Calculations on hexagonal La3LuBeS7 (space group P6_3, hexagonal) with r²SCAN yield an rms displacement of S along c at 298 K of 0.096 angstrom and a u_rms of S perpendicular to c at 298 K of 0.095 angstrom.
With r²SCAN, we obtain for rhombohedral La3O3S (space group R-3, rhombohedral) an rms displacement of La along c at 298 K of 0.072 angstrom, a u_rms of La perpendicular to c at 298 K of 0.072 angstrom, an rms displacement of O along c at 298 K of 0.088 angstrom, a u_rms of O perpendicular to c at 298 K of 0.089 angstrom, an rms displacement of S along c at 298 K of 0.079 angstrom and a u_rms of S perpendicular to c at 298 K of 0.088 angstrom.
With r2SCAN+rVV10, we obtain for rhombohedral CsNdS2 (space group R-3m, rhombohedral) an rms displacement of Cs along c at 298 K of 0.114 angstrom, a u_rms of Cs perpendicular to c at 298 K of 0.138 angstrom, an rms displacement of Nd along c at 298 K of 0.098 angstrom, a u_rms of Nd perpendicular to c at 298 K of 0.085 angstrom, an rms displacement of S along c at 298 K of 0.098 angstrom and a u_rms of S perpendicular to c at 298 K of 0.097 angstrom.
With r2SCAN+rVV10, we obtain for orthorhombic CsErZnSe3 (space group Cmcm, orthorhombic) a Zn rms displacement from equilibrium along a, ⟨u_a²⟩^(1/2), at 298 K of 0.113 angstrom, a root mean square displacement (RMSD) of Zn along the crystallographic b axis at 298 K of 0.130 angstrom, an rms displacement of Zn along c at 298 K of 0.099 angstrom, a Se rms displacement from equilibrium along a, ⟨u_a²⟩^(1/2), at 298 K of 0.100 angstrom, a root mean square displacement (RMSD) of Se along the crystallographic b axis at 298 K of 0.110 angstrom and an rms displacement of Se along c at 298 K of 0.099 angstrom.
Calculations on tetragonal VO2 (space group I4/m, tetragonal) with r2SCAN+U yield an rms displacement of V along c at 298 K of 0.063 angstrom, a u_rms of V perpendicular to c at 298 K of 0.070 angstrom, an rms displacement of O along c at 298 K of 0.071 angstrom and a u_rms of O perpendicular to c at 298 K of 0.077 angstrom.
Calculations on wurtzite CuI (space group P63mc) with r2SCAN+rVV10 yield an rms displacement of Cu along c at 298 K of 0.149 angstrom, a u_rms of Cu perpendicular to c at 298 K of 0.157 angstrom, an rms displacement of I along c at 298 K of 0.118 angstrom and a u_rms of I perpendicular to c at 298 K of 0.124 angstrom.
Calculations on orthorhombic YNiSn (space group Pnma, orthorhombic) with r²SCAN yield an Y rms displacement from equilibrium along a, ⟨u_a²⟩^(1/2), at 298 K of 0.080 angstrom, a root mean square displacement (RMSD) of Y along the crystallographic b axis at 298 K of 0.089 angstrom, an rms displacement of Y along c at 298 K of 0.087 angstrom, a Ni rms displacement from equilibrium along a, ⟨u_a²⟩^(1/2), at 298 K of 0.111 angstrom, a root mean square displacement (RMSD) of Ni along the crystallographic b axis at 298 K of 0.085 angstrom and an rms displacement of Ni along c at 298 K of 0.088 angstrom.
With r²SCAN, we obtain for orthorhombic AgCrZrS4 (space group Imma, orthorhombic) an Ag rms displacement from equilibrium along a, ⟨u_a²⟩^(1/2), at 298 K of 0.126 angstrom, a root mean square displacement (RMSD) of Ag along the crystallographic b axis at 298 K of 0.116 angstrom, an rms displacement of Ag along c at 298 K of 0.130 angstrom, a Cr rms displacement from equilibrium along a, ⟨u_a²⟩^(1/2), at 298 K of 0.084 angstrom, a root mean square displacement (RMSD) of Cr along the crystallographic b axis at 298 K of 0.089 angstrom and an rms displacement of Cr along c at 298 K of 0.089 angstrom.
With r2SCAN+rVV10, we obtain for monoclinic Cu(HSeO3)2 (space group P2_1/c, monoclinic) a Se rms displacement from equilibrium along a, ⟨u_a²⟩^(1/2), at 298 K of 0.124 angstrom, a root mean square displacement (RMSD) of Se along the crystallographic b axis at 298 K of 0.102 angstrom, an rms displacement of Se along c at 298 K of 0.121 angstrom, an O rms displacement from equilibrium along a, ⟨u_a²⟩^(1/2), at 298 K of 0.146 angstrom, a root mean square displacement (RMSD) of O along the crystallographic b axis at 298 K of 0.132 angstrom and an rms displacement of O along c at 298 K of 0.142 angstrom.
With r²SCAN, we obtain for FePS (space group P21/c) a S rms displacement from equilibrium along a, ⟨u_a²⟩^(1/2), at 298 K of 0.054 angstrom, a root mean square displacement (RMSD) of S along the crystallographic b axis at 298 K of 0.053 angstrom and an rms displacement of S along c at 298 K of 0.053 angstrom.
With r2SCAN+U, we obtain for Sr3CaMnO6 (space group R-3c) an rms displacement of Sr along c at 298 K of 0.075 angstrom, a u_rms of Sr perpendicular to c at 298 K of 0.073 angstrom, an rms displacement of Ca along c at 298 K of 0.060 angstrom, a u_rms of Ca perpendicular to c at 298 K of 0.076 angstrom, an rms displacement of Mn along c at 298 K of 0.055 angstrom and a u_rms of Mn perpendicular to c at 298 K of 0.059 angstrom.
With r²SCAN, we obtain for hexagonal Er(OH)3 (space group P6_3/m, hexagonal) an rms displacement of Er along c at 298 K of 0.063 angstrom, a u_rms of Er perpendicular to c at 298 K of 0.080 angstrom, an rms displacement of O along c at 298 K of 0.095 angstrom, a u_rms of O perpendicular to c at 298 K of 0.092 angstrom, an rms displacement of H along c at 298 K of 0.232 angstrom and a u_rms of H perpendicular to c at 298 K of 0.154 angstrom.
With r2SCAN+rVV10, we obtain for FeTaTe3 (space group P21/m) a Te rms displacement from equilibrium along a, ⟨u_a²⟩^(1/2), at 298 K of 0.102 angstrom, a root mean square displacement (RMSD) of Te along the crystallographic b axis at 298 K of 0.096 angstrom and an rms displacement of Te along c at 298 K of 0.097 angstrom.
Calculations on monoclinic Sr6TiRu2O12 (space group C2/m, monoclinic) with r²SCAN yield a Sr rms displacement from equilibrium along a, ⟨u_a²⟩^(1/2), at 298 K of 0.085 angstrom, a root mean square displacement (RMSD) of Sr along the crystallographic b axis at 298 K of 0.085 angstrom, an rms displacement of Sr along c at 298 K of 0.070 angstrom, a Ti rms displacement from equilibrium along a, ⟨u_a²⟩^(1/2), at 298 K of 0.057 angstrom, a root mean square displacement (RMSD) of Ti along the crystallographic b axis at 298 K of 0.057 angstrom and an rms displacement of Ti along c at 298 K of 0.070 angstrom.
Calculations on rhombohedral Gd6MoO12 (space group R-3, rhombohedral) with r²SCAN yield an rms displacement of Gd along c at 298 K of 0.067 angstrom, a u_rms of Gd perpendicular to c at 298 K of 0.070 angstrom, an rms displacement of Mo along c at 298 K of 0.062 angstrom, a u_rms of Mo perpendicular to c at 298 K of 0.059 angstrom, an rms displacement of O along c at 298 K of 0.080 angstrom and a u_rms of O perpendicular to c at 298 K of 0.084 angstrom.
Calculations on hexagonal La3MgAlSe7 (space group P6_3, hexagonal) with r2SCAN+rVV10 yield an rms displacement of Se along c at 298 K of 0.099 angstrom and a u_rms of Se perpendicular to c at 298 K of 0.096 angstrom.
With r²SCAN, we obtain for triclinic Cs2Li2SiO4 (space group P-1, triclinic) a Si rms displacement from equilibrium along a, ⟨u_a²⟩^(1/2), at 298 K of 0.084 angstrom, a root mean square displacement (RMSD) of Si along the crystallographic b axis at 298 K of 0.085 angstrom, an rms displacement of Si along c at 298 K of 0.100 angstrom, an O rms displacement from equilibrium along a, ⟨u_a²⟩^(1/2), at 298 K of 0.107 angstrom, a root mean square displacement (RMSD) of O along the crystallographic b axis at 298 K of 0.113 angstrom and an rms displacement of O along c at 298 K of 0.121 angstrom.
Calculations on monoclinic MnSbSe4 (space group P2/m, monoclinic) with r2SCAN+rVV10 yield a Se rms displacement from equilibrium along a, ⟨u_a²⟩^(1/2), at 298 K of 0.116 angstrom, a root mean square displacement (RMSD) of Se along the crystallographic b axis at 298 K of 0.103 angstrom and an rms displacement of Se along c at 298 K of 0.106 angstrom.
Calculations on KCrSnS4 (space group Pm) with r²SCAN yield a Sn rms displacement from equilibrium along a, ⟨u_a²⟩^(1/2), at 298 K of 0.082 angstrom, a root mean square displacement (RMSD) of Sn along the crystallographic b axis at 298 K of 0.077 angstrom, an rms displacement of Sn along c at 298 K of 0.124 angstrom, a S rms displacement from equilibrium along a, ⟨u_a²⟩^(1/2), at 298 K of 0.091 angstrom, a root mean square displacement (RMSD) of S along the crystallographic b axis at 298 K of 0.089 angstrom and an rms displacement of S along c at 298 K of 0.110 angstrom.
Calculations on tetragonal Hf2Zn (space group I4/mmm, tetragonal) with r²SCAN yield an rms displacement of Hf along c at 298 K of 0.075 angstrom, a u_rms of Hf perpendicular to c at 298 K of 0.072 angstrom, an rms displacement of Zn along c at 298 K of 0.089 angstrom and a u_rms of Zn perpendicular to c at 298 K of 0.099 angstrom.
Calculations on chalcopyrite CuAlS2 with r²SCAN yield an rms displacement of Cu along c at 298 K of 0.120 angstrom, a u_rms of Cu perpendicular to c at 298 K of 0.119 angstrom, an rms displacement of Al along c at 298 K of 0.086 angstrom, a u_rms of Al perpendicular to c at 298 K of 0.089 angstrom, an rms displacement of S along c at 298 K of 0.088 angstrom and a u_rms of S perpendicular to c at 298 K of 0.087 angstrom.
Calculations on triclinic C6H12N6O10Zn (space group P-1, triclinic) with r2SCAN+rVV10 yield an O rms displacement from equilibrium along a, ⟨u_a²⟩^(1/2), at 298 K of 0.182 angstrom, a root mean square displacement (RMSD) of O along the crystallographic b axis at 298 K of 0.153 angstrom, an rms displacement of O along c at 298 K of 0.150 angstrom, a N rms displacement from equilibrium along a, ⟨u_a²⟩^(1/2), at 298 K of 0.146 angstrom, a root mean square displacement (RMSD) of N along the crystallographic b axis at 298 K of 0.128 angstrom and an rms displacement of N along c at 298 K of 0.125 angstrom.
Calculations on titanite-type CaSi2O5 (space group C2/c) with r²SCAN yield a Ca rms displacement from equilibrium along a, ⟨u_a²⟩^(1/2), at 298 K of 0.083 angstrom, a root mean square displacement (RMSD) of Ca along the crystallographic b axis at 298 K of 0.060 angstrom, an rms displacement of Ca along c at 298 K of 0.092 angstrom, a Si rms displacement from equilibrium along a, ⟨u_a²⟩^(1/2), at 298 K of 0.057 angstrom, a root mean square displacement (RMSD) of Si along the crystallographic b axis at 298 K of 0.053 angstrom and an rms displacement of Si along c at 298 K of 0.053 angstrom.
Calculations on SrThP2S8 (space group P42/mbc) with r2SCAN+rVV10 yield an rms displacement of Sr along c at 298 K of 0.110 angstrom, a u_rms of Sr perpendicular to c at 298 K of 0.126 angstrom, an rms displacement of Th along c at 298 K of 0.085 angstrom, a u_rms of Th perpendicular to c at 298 K of 0.105 angstrom, an rms displacement of P along c at 298 K of 0.094 angstrom and a u_rms of P perpendicular to c at 298 K of 0.108 angstrom.